Simulation summary

Calculations on Fe$_2$Ni$_3$ (space group R-3m, rhombohedral) with EAM (force field) yield a G$_H$ of 92.91 GPa, a Hill Young's modulus E$_H$ of 245.8 GPa, a VRH Poisson's ratio of 0.323, a longitudinal acoustic velocity (polycrystalline average) of 6.291 km/s, an isotropic aggregate V$_S$ of 3.218 km/s and a Θ$_D$ (elastic) of 487.8 K.

Calculations on the (100) surface of monoclinic CoGe (space group C2/m) (11.6 Å film) with LDA (remark: doubtful: the average over energy may be far from the value at the Fermi level itself, and can even change the other way) yield a density of electronic states g(E) within roughly 0.2 eV on either side of the Fermi level of 0.757 states/eV per atom.

With PBEsol, we obtain for the (100) surface of Ga3PAs2 (space group Imm2) (7.9 Å film) an ionization energy of 5.09 eV.

With PBE, we obtain for a neutral vacancy on the Ni sublattice ($\mathrm{V_{Ni}}$) in MgNiO$_2$ (space group R-3m, rhombohedral) (28-atom cell) a computed maximum gap around the Fermi energy of 0.846 eV and a computed HOMO-LUMO energy gap ΔE$_{HL}$ of 0.000 eV.

With PBEsol, we obtain for Ba2SrP2O8 (space group R-3m) an a of 5.509 Å and a c-axis length of 20.59 Å.

With MACE-MPA-0 (machine-learned potential), we obtain for TiSnSi2O8 (space group P3m1) (remark: doubtful: the cell and its end members may not have kept one structure) an energy relative to the composition-weighted average of TiSi$_3$O$_8$ and TiSn$_3$O$_8$ in their P3m1 forms of -3.694 meV/atom.

Calculations on a neutral vacancy on the C sublattice ($\mathrm{V_{C}}$) in Ti$_4$CN$_3$ (space group R-3m, rhombohedral) (32-atom cell) with PBE yield a density of electronic states g(E) within roughly 0.4 eV on either side of the Fermi level of 0.398 states/eV per atom.

With PBE, we obtain for Zr incorporated on the La sublattice ($\mathrm{Zr_{La}}$) in LaYAl$_4$ (space group F-43m, cubic) (1 in 4) a ΔE$_{sub}$ of 0.14 eV.

With PBEsol, we obtain for a (001) film of Hf$_2$Au (about 12 Å thick) an a of 3.205 Å, a mean nearest-neighbour (NN) spacing of 2.916 Å and a height difference Δz between the highest and lowest atoms of 9.376 Å.

Calculations on a sheet of ordered SnSe$_{0.75}$S$_{1.25}$ (space group Cm, monoclinic) (2 layers) with r2SCAN (remark: doubtful) yield an ionization energy of 6.60 eV.

Calculations on a sheet of TiSSe (space group P3m1, trigonal) (3 layers) with PBE+D3(BJ) yield a density of electronic states g(E) within roughly 0.2 eV on either side of the Fermi level of 0.237 states/eV per atom.

Calculations on As incorporated on the Se sublattice ($\mathrm{As_{Se}}$) (site 4 of 4) in TaWSe$_4$ (space group P-3m1, trigonal) (1 in 24) with PET-OMat-S (machine-learned potential) (remark: doubtful: it includes the strain energy of another functional's geometry) yield a ΔE$_{sub}$ of 1.63 eV.